DFT results

Crystal	Case	Functional	Remark	Result
H-covered GaN(0001)-(2×2) surface with N adatoms	neutral Ca atom on Ga's site, 1.05 nm² cell	rev-vdW-DF2//r²SCAN+rVV10	r2SCAN+rVV10 missed its lab check; the polar slab has an unscreened field	segregation energy from the fifth atomic layer to the top atomic layer (a site that bears an adatom) (negative if favourable) -1.92 eV; energy change on moving the solute from the fifth to the third atomic layer (negative if favourable) -1.55 eV
clean GaN(000-1) with a 2×2 Ga-adatom reconstruction	neutral C atom on N's site, 1.05 nm² cell	HSE06-D3(BJ)//r²SCAN+rVV10	r2SCAN+rVV10 missed its lab check; the polar slab has an unscreened field	segregation energy from the fifth atomic layer to the top atomic layer (a site that bears an adatom) (negative if favourable) -0.95 eV; segregation energy from the fifth atomic layer to the top atomic layer (a threefold site) (negative if favourable) -0.82 eV; energy change on moving the solute from the fifth to the third atomic layer (negative if favourable) -0.37 eV